r2SCAN+D4 gives AgAuSe [Fddd] a formation energy per atom of -0.07 eV atom⁻¹.

DFT-r2SCAN gives the (110) face of sodium iodate (NaIO₃) [Pnma] a specific surface energy of 0.32 J/m2.

DFT-HSE06 gives CdSbP [P4₁] a magnetization M of 0.00 μB per atom.

phonons alone in r2SCAN, at 300 K predicts that Sc₂SnN [P6₃/mmc] has an electron MFP at 300 K of 11.4 nm.

DFT-r2SCAN predicts that Y₅Sb₄Se [I4/m] has a bulk modulus K of 67 GPa.

DFT-r2SCAN gives Sr₃GeO₅ [P4/ncc] (temperature: 300) a phonon thermal conductivity along the c axis at 300 K from r2SCAN Boltzmann transport calculations of 2.16 W/mK.

an independent-particle absorption spectrum (r2SCAN+rVV10, shifted to HSE06's gap) predicts that Li2Ca11Si4S14 [P-3m1] has a calculated absorption onset relative to the band gap of 0.03 eV, a 589 nm birefringence of 0.042 and a refractive index at a wavelength of 589 nm of 2.42.

DFT-r2SCAN predicts that the (001) face of Zr₈Ta₃SbO₂₆ [Pnc2] has a specific surface energy of 1.68 J/m2.

DFT-r2SCAN gives NaBaBr3 [Pnma] an optical dielectric constant calculated with r2SCAN of 3.23.

DFT-r2SCAN predicts that Y₇In₃N₂ [Cmmm] has a formation energy per atom of -1.05 eV atom⁻¹.

DFT-r2SCAN predicts that LiDy2VO6 [Pm] has a theoretical density of 6.28 g/cm^3 and a decomposition energy ΔEd (compound minus competing phases) of 152 meV atom⁻¹.

r2SCAN+rVV10 gives the (110) face of chalcopyrite In₀.₅Ga₀.₅Sb an E_vac − E_VBM of 4.73 eV.

DFT-HSE06 gives Si₂P₂O [P3̄m1] a calculated min. direct gap of 3.11 eV.

DFT-PBEsol predicts that the (112) face of MgPdAs [I4/mmm] has a specific surface energy of 0.87 J/m2.

r2SCAN's bands fitted to HSE06's (with spin-orbit coupling) gives CuAsTe [C2/c] (temperature: 600, bands: hse06, carriers: electrons, doping: 19) an Eg of the adopted band structure in HSE06 with spin-orbit interaction of 0.43 eV.

DFT-r2SCAN predicts that Ni3Be2Zn [P-3m1] has a theoretical density of 7.34 g/cm^3, a decomposition energy ΔEd (compound minus competing phases) of 84 meV atom⁻¹, a cohesive energy per atom of 4.15 eV atom⁻¹ and a DOS(EF) of 0.42 per eV per atom.